Simulation summary

Crystal & Symmetry & Case & Method & Ionization potential [eV] \\
\hline
Rb2K2BeAs2 & R-3m & (11-20) surface, 14.2 Å film & mBEEF & 2.82 \\